Task: estimate the r2SCAN-D4//ωB97X-D3(BJ) result for gaseous SbH2Cl (name: chlorodihydridoantimony) (remark: not checked against measurements).
Answer: VIE 9.79 eV, AIE (cation rearranges) 9.18 eV, vertical electron affinity (VEA) 0.18 eV, adiabatic electron affinity E_ea 1.04 eV and anion vertical detachment energy 1.97 eV

Q: What does B2GP-PLYP-D3(BJ)//ωB97X-D3(BJ) give for gaseous SiCl2(AsH3) (name: (arsine)dichlorosilicon) (remark: not checked against measurements)?
A: The VIE is 8.57 eV, the adiabatic ionization energy (AIE) is 7.80 eV, the adiabatic electron affinity (anion is a weakly bound complex of fragments) is 1.10 eV and the vertical photodetachment energy of the anion (loosely associated fragments) is 1.52 eV.

Q: What does PBE0-D3(BJ)//ωB97X-D3(BJ) give for gaseous SiH2(iBu) (name: dihydrido(isobutyl)silicon) (remark: not checked against measurements)?
A: The VIE is 7.94 eV, the adiabatic ionization energy (AIE) is 6.77 eV, the vertical electron affinity (VEA) is 0.54 eV and the anion vertical detachment energy is 1.62 eV.

Q: What does r2SCAN-D4//ωB97X-D3(BJ) give for gaseous B(NH3) (name: ammineboron) (remark: not checked against measurements; the neutral has a lower form)?
A: The VIE is 6.26 eV, the adiabatic ionization energy (AIE) is 6.19 eV and the adiabatic electron affinity (anion is a weakly bound complex of fragments) is 3.56 eV.

Q: What does r2SCAN-D4//ωB97X-D3(BJ) give for gaseous Zn(dmae) (name: (2-dimethylaminoethoxo)zinc) (remark: not checked against measurements)?
A: The VIE is 7.01 eV, the vertical electron affinity (VEA) is 0.64 eV, the adiabatic electron affinity (rearranged anion) is 1.15 eV and the vertical detachment energy of the rearranged anion is 1.99 eV.

Task: estimate the CCSD(T)//ωB97X-D3(BJ) result for gaseous HfO (name: hafnium monoxide) (remark: not checked against measurements).
Answer: VIE 7.86 eV

Task: estimate the CCSD(T)//ωB97X-D3(BJ) result for gaseous PtH2 (name: platinum dihydride) (remark: not checked against measurements).
Answer: VIE 9.22 eV, adiabatic ionization energy (AIE) 9.22 eV, vertical electron affinity (VEA) 0.47 eV, adiabatic electron affinity E_ea 0.84 eV and anion vertical detachment energy 1.86 eV

Task: estimate the r2SCAN-D4//ωB97X-D3(BJ) result for gaseous Sn(hmds) (name: (bis(trimethylsilyl)amido)tin) (remark: not checked against measurements).
Answer: VIE 6.10 eV, adiabatic ionization energy (AIE) 5.74 eV, vertical electron affinity (VEA) 0.91 eV, adiabatic electron affinity E_ea 1.22 eV and anion vertical detachment energy 1.38 eV

Q: What does ωB97M-V//ωB97X-D3(BJ) give for gaseous S2F10 (name: disulfur decafluoride) (remark: probably too low, as the hole spreads too widely)?
A: The VIE is 13.17 eV.

Task: estimate the B2GP-PLYP-D3(BJ)//ωB97X-D3(BJ) result for gaseous Sb(SiMe3)2 (name: bis(trimethylsilyl)antimony) (remark: not checked against measurements; spin-contaminated).
Answer: VIE 7.45 eV

Q: What does B2GP-PLYP-D3(BJ)//ωB97X-D3(BJ) give for gaseous TeOF2 (name: difluorooxotellurium) (remark: not checked against measurements)?
A: The VIE is 11.66 eV, the adiabatic ionization energy (AIE) is 11.16 eV, the vertical electron affinity (VEA) is 0.52 eV and the anion vertical detachment energy is 3.34 eV.

Task: estimate the PBE0-D3(BJ)//ωB97X-D3(BJ) result for gaseous Sc(MeCp)3 (name: tris(methylcyclopentadienyl)scandium) (remark: not checked against measurements).
Answer: VIE 6.45 eV, adiabatic ionization energy (AIE) 6.32 eV, vertical electron affinity (VEA) 0.24 eV, adiabatic electron affinity E_ea 0.50 eV and anion vertical detachment energy 0.53 eV

Task: estimate the r2SCAN-D4//ωB97X-D3(BJ) result for gaseous ZrCpF2 (name: (cyclopentadienyl)difluorozirconium) (remark: not checked against measurements).
Answer: VIE 6.87 eV, adiabatic ionization energy (AIE) 6.79 eV, vertical electron affinity (VEA) 0.26 eV, adiabatic electron affinity E_ea 0.37 eV and anion vertical detachment energy 0.41 eV

Q: What does B2GP-PLYP-D3(BJ)//ωB97X-D3(BJ) give for gaseous CrO2Br2 (name: dibromodioxochromium) (remark: not checked against measurements; the double hybrid and the other functionals disagree; spin-contaminated)?
A: The VIE is 11.65 eV, the AIE (cation rearranges) is 13.35 eV, the vertical electron affinity (VEA) is 1.54 eV, the adiabatic electron affinity E_ea is 1.23 eV and the anion vertical detachment energy is 1.25 eV.

Q: What does B2GP-PLYP-D3(BJ)//ωB97X-D3(BJ) give for gaseous SOBr2 (name: thionyl bromide) (remark: not checked against measurements)?
A: The VIE is 10.65 eV, the adiabatic ionization energy (AIE) is 10.28 eV, the vertical electron affinity (VEA) is 1.11 eV, the adiabatic electron affinity E_ea is 2.71 eV and the anion vertical detachment energy is 4.29 eV.

Q: What does ωB97M-V//ωB97X-D3(BJ) give for gaseous BMe(PH3) (name: methyl(phosphine)boron) (remark: not checked against measurements; a ground state's spin is unsure)?
A: The VIE is 6.63 eV and the adiabatic electron affinity E_ea is 0.25 eV.